{"formula": "LaCrO4(OH)", "sg": "P21/c, no. 14", "xc": "DFT-r2SCAN", "computed band gap [eV]": 2.8}
{"formula": "Cu2InBSe4", "sg": "I-4, no. 82", "case": "at 300 K", "xc": "DFT-r2SCAN", "lattice thermal conductivity [W/(m K)]": 3.3, "isotopically pure lattice thermal conductivity [W/(m K)]": 3.4, "lattice thermal conductivity in 100 nm grains [W/(m K)]": 1.8, "lattice thermal diffusivity [mm²/s]": 1.8, "isochoric heat capacity [MJ/(m³ K)]": 1.83, "heat capacity weighted anharmonic linewidth percent of frequency": 3.1}
{"formula": "hexagonal YGaO3", "sg": "P63cm, no. 185", "case": "holes", "xc": "r2SCAN + spin-orbit coupling", "Seebeck coefficient at 600 K (doping 1e+18 per cm³) [μV/K]": 861, "Seebeck coefficient at 600 K (doping 1e+19 per cm³) [μV/K]": 663, "Seebeck coefficient at 600 K (doping 1e+20 per cm³) [μV/K]": 464, "Seebeck coefficient at 600 K (doping 1e+21 per cm³) [μV/K]": 267}
{"formula": "PtIn6Ge2O9", "sg": "Fm-3m", "case": "holes", "xc": "HSE06 + spin-orbit coupling", "Seebeck coefficient at 600 K (doping 1e+18 per cm³) [μV/K]": 773, "Seebeck coefficient at 600 K (doping 1e+19 per cm³) [μV/K]": 574, "Seebeck coefficient at 600 K (doping 1e+20 per cm³) [μV/K]": 376, "Seebeck coefficient at 600 K (doping 1e+21 per cm³) [μV/K]": 179}
{"formula": "tetragonal SrSnO3", "sg": "I4/mcm", "xc": "DFT-r2SCAN", "remark": "has imaginary modes", "electronic permittivity": 3.96, "refractive index": 1.99, "birefringence": 0.017, "reflectance below the gap": 0.110, "electronic polarisability [Å³ per formula unit]": 7.85, "highest polar longitudinal frequency [cm-1]": 751}
{"formula": "PtGeS4", "sg": "C2/m, no. 12", "case": "at 300 K", "xc": "r2SCAN+rVV10", "frequency below which heat is carried in 100 nm grains (50%) [cm-1]": 86, "frequency below which heat is carried in 100 nm grains (90%) [cm-1]": 165}
{"formula": "Ba2SrGa2As4", "sg": "C2/m, no. 12", "case": "holes", "xc": "HSE06 + spin-orbit coupling", "Seebeck coefficient at 600 K (doping 1e+18 per cm³) [μV/K]": 88, "Seebeck coefficient at 600 K (doping 1e+19 per cm³) [μV/K]": 383, "Seebeck coefficient at 600 K (doping 1e+20 per cm³) [μV/K]": 214, "Seebeck coefficient at 600 K (doping 1e+21 per cm³) [μV/K]": 69}
{"formula": "BaAg2SiSeS3", "sg": "P1, no. 1", "case": "holes", "xc": "HSE06 + spin-orbit coupling", "Seebeck coefficient at 600 K (doping 1e+18 per cm³) [μV/K]": 478, "Seebeck coefficient at 600 K (doping 1e+19 per cm³) [μV/K]": 284, "Seebeck coefficient at 600 K (doping 1e+20 per cm³) [μV/K]": 114}
{"formula": "La2N2Se", "sg": "C2/c, no. 15", "case": "at 300 K", "xc": "DFT-r2SCAN", "lattice thermal conductivity (a) [W/(m K)]": 3.2, "lattice thermal conductivity (b) [W/(m K)]": 3.1, "lattice thermal conductivity (c) [W/(m K)]": 3.1}
{"formula": "MnFe3Al4", "sg": "P4/mmm", "xc": "DFT-r2SCAN", "highest mode slope [cm-1/GPa]": 4.6, "highest mode Gruneisen parameter": 1.70, "least Gruneisen parameter of modes from 50 cm-1": 1.3, "bulk modulus [GPa]": 129}
{"formula": "RuB", "sg": "P-6m2, no. 187", "case": "B 1s core level, reference: ZrB2, in space group 191", "xc": "DFT-r2SCAN", "binding energy from the Fermi level [eV]": 187.78, "binding energy shift [eV]": -0.12, "initial state part of the shift [eV]": 0.21, "screening part of the shift [eV]": -0.33}
{"formula": "wurtzite CdS", "lab value": "static permittivity 10 (hexagonal, at 1 MHz)", "xc": "r2SCAN and r2SCAN+rVV10", "static dielectric constant": 9}